Simulation summary

Crystal & Space group & System & Functional & Result \\
\hline
orthorhombic Hf$_{3}$SiC & Cmcm, no. 63 & - & G0W0@r2SCAN & inelastic lifetime τ of 2 eV electrons in the G0W0 approximation 7.1 fs; G₀W₀ IMFP for 2 eV electrons 2.7 nm; G₀W₀ IMFP for 5 eV electrons 0.7 nm; G0W0 quasiparticle lifetime of holes 2 eV below the Fermi level 7.1 fs; inelastic mean free path (IMFP) of 2 eV holes from G₀W₀ 1.7 nm \\
tetragonal hafnium gallium antimonide Hf$_{2}$GaSb$_{3}$ & P$\bar{4}$m2, no. 115 & - & G0W0@r2SCAN & inelastic lifetime τ of 2 eV electrons in the G0W0 approximation 13.7 fs; G₀W₀ IMFP for 2 eV electrons 6.2 nm; G₀W₀ IMFP for 5 eV electrons 0.9 nm; G0W0 quasiparticle lifetime of holes 2 eV below the Fermi level 6.1 fs; inelastic mean free path (IMFP) of 2 eV holes from G₀W₀ 2.9 nm \\
orthorhombic strontium nickel germanide SrNiGe$_{2}$ & Cmcm, no. 63 & - & G0W0@r2SCAN & inelastic lifetime τ of 2 eV electrons in the G0W0 approximation 6.7 fs; G₀W₀ IMFP for 2 eV electrons 4.5 nm; G₀W₀ IMFP for 5 eV electrons 1.5 nm; G0W0 quasiparticle lifetime of holes 2 eV below the Fermi level 4.0 fs; inelastic mean free path (IMFP) of 2 eV holes from G₀W₀ 0.5 nm \\
tetragonal Zr$_{4}$RuPd intermetallic & P4/mmm, no. 123 & - & G0W0@r2SCAN & inelastic lifetime τ of 2 eV electrons in the G0W0 approximation 6.5 fs; G₀W₀ IMFP for 2 eV electrons 1.9 nm; G₀W₀ IMFP for 5 eV electrons 0.5 nm; G0W0 quasiparticle lifetime of holes 2 eV below the Fermi level 5.2 fs; inelastic mean free path (IMFP) of 2 eV holes from G₀W₀ 1.5 nm \\
SrCa2Ag & Cmcm & start: r²SCAN & G0W0@r2SCAN & inelastic lifetime τ of 2 eV electrons in the G0W0 approximation 2.76 fs; G₀W₀ IMFP for 2 eV electrons 0.7 nm; G0W0 quasiparticle lifetime of holes 2 eV below the Fermi level 1.9 fs; inelastic mean free path (IMFP) of 2 eV holes from G₀W₀ 0.9 nm; G₀W₀ IMFP for 5 eV electrons 0.2 nm \\
C14 Laves phase Mg$_{2}$Cu$_{3}$Si & - & - & G0W0@r2SCAN & inelastic lifetime τ of 2 eV electrons in the G0W0 approximation 14.8 fs; G₀W₀ IMFP for 2 eV electrons 9.4 nm; G₀W₀ IMFP for 5 eV electrons 2.4 nm; G0W0 quasiparticle lifetime of holes 2 eV below the Fermi level 12.8 fs; inelastic mean free path (IMFP) of 2 eV holes from G₀W₀ 5.11 nm \\
Pd4Au3 & Immm & - & G0W0@r2SCAN & inelastic lifetime τ of 2 eV electrons in the G0W0 approximation 9.2 fs; G₀W₀ IMFP for 2 eV electrons 10.8 nm; G₀W₀ IMFP for 5 eV electrons 3.2 nm; G0W0 quasiparticle lifetime of holes 2 eV below the Fermi level 1.6 fs; inelastic mean free path (IMFP) of 2 eV holes from G₀W₀ 0.4 nm \\
orthorhombic YBeBi intermetallic & Cmcm, no. 63 & start: r²SCAN & G0W0@r2SCAN & inelastic lifetime τ of 2 eV electrons in the G0W0 approximation 5.4 fs; G₀W₀ IMFP for 2 eV electrons 2.5 nm; G0W0 quasiparticle lifetime of holes 2 eV below the Fermi level 2.7 fs; inelastic mean free path (IMFP) of 2 eV holes from G₀W₀ 1.35 nm; G₀W₀ IMFP for 5 eV electrons 0.7 nm \\
rhombohedral magnesium boride MgB & R$\bar{3}$m, no. 166 & - & G0W0@r2SCAN & inelastic lifetime τ of 2 eV electrons in the G0W0 approximation 7.9 fs; G₀W₀ IMFP for 2 eV electrons 9.0 nm; G₀W₀ IMFP for 5 eV electrons 2.2 nm; G0W0 quasiparticle lifetime of holes 2 eV below the Fermi level 5.4 fs; inelastic mean free path (IMFP) of 2 eV holes from G₀W₀ 4.7 nm \\
Sc2Mg2Rh & I4/mmm & - & G0W0@r2SCAN & inelastic lifetime τ of 2 eV electrons in the G0W0 approximation 3.4 fs; G₀W₀ IMFP for 2 eV electrons 0.79 nm; G₀W₀ IMFP for 5 eV electrons 0.4 nm; G0W0 quasiparticle lifetime of holes 2 eV below the Fermi level 5.4 fs; inelastic mean free path (IMFP) of 2 eV holes from G₀W₀ 3.1 nm \\
tetragonal CsPt$_{2}$Bi$_{2}$ intermetallic & I4/mmm, no. 139 & - & G0W0@r2SCAN & inelastic lifetime τ of 2 eV electrons in the G0W0 approximation 4.1 fs; G₀W₀ IMFP for 2 eV electrons 3.0 nm; G₀W₀ IMFP for 5 eV electrons 1.63 nm; G0W0 quasiparticle lifetime of holes 2 eV below the Fermi level 6.6 fs; inelastic mean free path (IMFP) of 2 eV holes from G₀W₀ 2.0 nm \\
orthorhombic niobium carbide Nb$_{3}$C$_{2}$ & Fddd, no. 70 & - & G0W0@r2SCAN & inelastic lifetime τ of 2 eV electrons in the G0W0 approximation 8.1 fs; G₀W₀ IMFP for 2 eV electrons 2.3 nm; G₀W₀ IMFP for 5 eV electrons 0.4 nm; G0W0 quasiparticle lifetime of holes 2 eV below the Fermi level 6.0 fs; inelastic mean free path (IMFP) of 2 eV holes from G₀W₀ 1.12 nm \\
WAl4 & Cmmm & - & G0W0@r2SCAN & inelastic lifetime τ of 2 eV electrons in the G0W0 approximation 4.8 fs; G₀W₀ IMFP for 2 eV electrons 2.73 nm; G₀W₀ IMFP for 5 eV electrons 1.3 nm; G0W0 quasiparticle lifetime of holes 2 eV below the Fermi level 3.5 fs; inelastic mean free path (IMFP) of 2 eV holes from G₀W₀ 1.6 nm \\
rhombohedral hafnium zirconium nitride HfZrN$_{2}$ & R$\bar{3}$m, no. 166 & - & G0W0@r2SCAN & inelastic lifetime τ of 2 eV electrons in the G0W0 approximation 7.5 fs; G₀W₀ IMFP for 2 eV electrons 6.6 nm; G₀W₀ IMFP for 5 eV electrons 1.0 nm; G0W0 quasiparticle lifetime of holes 2 eV below the Fermi level 5.8 fs; inelastic mean free path (IMFP) of 2 eV holes from G₀W₀ 5.6 nm \\
α-Ta$_{5}$Si$_{3}$ & I4/mcm, no. 140 & - & G0W0@r2SCAN & inelastic lifetime τ of 2 eV electrons in the G0W0 approximation 9.3 fs; G₀W₀ IMFP for 2 eV electrons 3.0 nm; G₀W₀ IMFP for 5 eV electrons 0.6 nm; G0W0 quasiparticle lifetime of holes 2 eV below the Fermi level 7.0 fs; inelastic mean free path (IMFP) of 2 eV holes from G₀W₀ 1.2 nm \\
tetragonal nickel iridium silicide NiIr$_{3}$Si$_{2}$ & P$\bar{4}$m2, no. 115 & - & G0W0@r2SCAN & inelastic lifetime τ of 2 eV electrons in the G0W0 approximation 8.6 fs; G₀W₀ IMFP for 2 eV electrons 5.7 nm; G₀W₀ IMFP for 5 eV electrons 2.2 nm; G0W0 quasiparticle lifetime of holes 2 eV below the Fermi level 3.2 fs; inelastic mean free path (IMFP) of 2 eV holes from G₀W₀ 0.7 nm \\
orthorhombic Sr$_{3}$Ag intermetallic & Pnma, no. 62 & - & G0W0@r2SCAN & inelastic lifetime τ of 2 eV electrons in the G0W0 approximation 2.81 fs; G₀W₀ IMFP for 2 eV electrons 0.5 nm; G₀W₀ IMFP for 5 eV electrons 0.1 nm; G0W0 quasiparticle lifetime of holes 2 eV below the Fermi level 1.7 fs; inelastic mean free path (IMFP) of 2 eV holes from G₀W₀ 0.6 nm \\
orthorhombic Y$_{2}$Ni$_{3}$ intermetallic & Cmce, no. 64 & - & G0W0@r2SCAN & inelastic lifetime τ of 2 eV electrons in the G0W0 approximation 4.5 fs; G₀W₀ IMFP for 2 eV electrons 1.2 nm; G₀W₀ IMFP for 5 eV electrons 0.4 nm; G0W0 quasiparticle lifetime of holes 2 eV below the Fermi level 3.8 fs; inelastic mean free path (IMFP) of 2 eV holes from G₀W₀ 0.4 nm \\
cubic scandium magnesium nitride Sc$_{3}$MgN & Pm$\bar{3}$m, no. 221 & - & G0W0@r2SCAN & inelastic lifetime τ of 2 eV electrons in the G0W0 approximation 3.3 fs; G₀W₀ IMFP for 2 eV electrons 0.72 nm; G₀W₀ IMFP for 5 eV electrons 0.2 nm; G0W0 quasiparticle lifetime of holes 2 eV below the Fermi level 1.6 fs; inelastic mean free path (IMFP) of 2 eV holes from G₀W₀ 0.8 nm \\
ZrGe & Pnma & - & G0W0@r2SCAN & inelastic lifetime τ of 2 eV electrons in the G0W0 approximation 10.8 fs; G₀W₀ IMFP for 2 eV electrons 4.9 nm; G₀W₀ IMFP for 5 eV electrons 0.7 nm; G0W0 quasiparticle lifetime of holes 2 eV below the Fermi level 11.1 fs; inelastic mean free path (IMFP) of 2 eV holes from G₀W₀ 3.4 nm \\
cubic HfMoRe$_{2}$ intermetallic & Fm$\bar{3}$m, no. 225 & - & G0W0@r2SCAN & inelastic lifetime τ of 2 eV electrons in the G0W0 approximation 11.4 fs; G₀W₀ IMFP for 2 eV electrons 4.2 nm; G₀W₀ IMFP for 5 eV electrons 1.0 nm; G0W0 quasiparticle lifetime of holes 2 eV below the Fermi level 14.0 fs; inelastic mean free path (IMFP) of 2 eV holes from G₀W₀ 6.6 nm \\
cubic zirconium gallium carbide Zr$_{3}$GaC & Pm$\bar{3}$m, no. 221 & - & G0W0@r2SCAN & inelastic lifetime τ of 2 eV electrons in the G0W0 approximation 4.0 fs; G₀W₀ IMFP for 2 eV electrons 1.68 nm; G₀W₀ IMFP for 5 eV electrons 0.4 nm; G0W0 quasiparticle lifetime of holes 2 eV below the Fermi level 8.4 fs; inelastic mean free path (IMFP) of 2 eV holes from G₀W₀ 2.0 nm \\
tetragonal niobium sulfide Nb$_{3}$S$_{2}$ & I4/mmm, no. 139 & - & G0W0@r2SCAN & inelastic lifetime τ of 2 eV electrons in the G0W0 approximation 5.1 fs; G₀W₀ IMFP for 2 eV electrons 2.2 nm; G₀W₀ IMFP for 5 eV electrons 0.6 nm; G0W0 quasiparticle lifetime of holes 2 eV below the Fermi level 7.5 fs; inelastic mean free path (IMFP) of 2 eV holes from G₀W₀ 2.6 nm \\
orthorhombic PdGe & - & - & G0W0@r2SCAN & inelastic lifetime τ of 2 eV electrons in the G0W0 approximation 10.7 fs; G₀W₀ IMFP for 2 eV electrons 8.8 nm; G₀W₀ IMFP for 5 eV electrons 1.5 nm; G0W0 quasiparticle lifetime of holes 2 eV below the Fermi level 14.1 fs; inelastic mean free path (IMFP) of 2 eV holes from G₀W₀ 6.2 nm \\
orthorhombic scandium germanide Sc$_{5}$Ge$_{4}$ & Pnma, no. 62 & - & G0W0@r2SCAN & inelastic lifetime τ of 2 eV electrons in the G0W0 approximation 5.7 fs; G₀W₀ IMFP for 2 eV electrons 0.9 nm; G₀W₀ IMFP for 5 eV electrons 0.2 nm; G0W0 quasiparticle lifetime of holes 2 eV below the Fermi level 4.9 fs; inelastic mean free path (IMFP) of 2 eV holes from G₀W₀ 1.0 nm \\
tetragonal Li$_{2}$SrBi$_{2}$ intermetallic & P4/nmm, no. 129 & start: r²SCAN & G0W0@r2SCAN & inelastic lifetime τ of 2 eV electrons in the G0W0 approximation 22.2 fs; G₀W₀ IMFP for 2 eV electrons 10.2 nm; G0W0 quasiparticle lifetime of holes 2 eV below the Fermi level 2.2 fs; inelastic mean free path (IMFP) of 2 eV holes from G₀W₀ 1.1 nm; G₀W₀ IMFP for 5 eV electrons 1.6 nm \\
tetragonal nickel gallium arsenide Ni$_{6}$GaAs & P4/mmm, no. 123 & - & G0W0@r2SCAN & inelastic lifetime τ of 2 eV electrons in the G0W0 approximation 6.3 fs; G₀W₀ IMFP for 2 eV electrons 5.0 nm; G₀W₀ IMFP for 5 eV electrons 1.6 nm; G0W0 quasiparticle lifetime of holes 2 eV below the Fermi level 2.0 fs; inelastic mean free path (IMFP) of 2 eV holes from G₀W₀ 0.3 nm \\
tetragonal barium aluminum iodide Ba$_{5}$AlI$_{4}$ & I4/m, no. 87 & - & G0W0@r2SCAN & inelastic lifetime τ of 2 eV electrons in the G0W0 approximation 2.59 fs; G₀W₀ IMFP for 2 eV electrons 0.8 nm; G₀W₀ IMFP for 5 eV electrons 0.3 nm \\
orthorhombic ScPdGa intermetallic & Pnma, no. 62 & - & G0W0@r2SCAN & inelastic lifetime τ of 2 eV electrons in the G0W0 approximation 5.2 fs; G₀W₀ IMFP for 2 eV electrons 1.0 nm; G₀W₀ IMFP for 5 eV electrons 0.3 nm; G0W0 quasiparticle lifetime of holes 2 eV below the Fermi level 5.2 fs; inelastic mean free path (IMFP) of 2 eV holes from G₀W₀ 2.2 nm \\
Co5Ga & C2/m & - & G0W0@r2SCAN & inelastic lifetime τ of 2 eV electrons in the G0W0 approximation 2.6 fs; G₀W₀ IMFP for 2 eV electrons 1.79 nm; G₀W₀ IMFP for 5 eV electrons 1.4 nm; G0W0 quasiparticle lifetime of holes 2 eV below the Fermi level 3.8 fs; inelastic mean free path (IMFP) of 2 eV holes from G₀W₀ 0.6 nm \\
Y3MgN & Pm-3m & - & G0W0@r2SCAN & inelastic lifetime τ of 2 eV electrons in the G0W0 approximation 3.8 fs; G₀W₀ IMFP for 2 eV electrons 0.8 nm; G₀W₀ IMFP for 5 eV electrons 0.5 nm; G0W0 quasiparticle lifetime of holes 2 eV below the Fermi level 2.0 fs; inelastic mean free path (IMFP) of 2 eV holes from G₀W₀ 1.0 nm \\
η-W$_{3}$Ni$_{3}$C & - & - & G0W0@r2SCAN & inelastic lifetime τ of 2 eV electrons in the G0W0 approximation 6.9 fs; G₀W₀ IMFP for 2 eV electrons 1.4 nm; G₀W₀ IMFP for 5 eV electrons 0.4 nm; G0W0 quasiparticle lifetime of holes 2 eV below the Fermi level 3.5 fs; inelastic mean free path (IMFP) of 2 eV holes from G₀W₀ 0.3 nm \\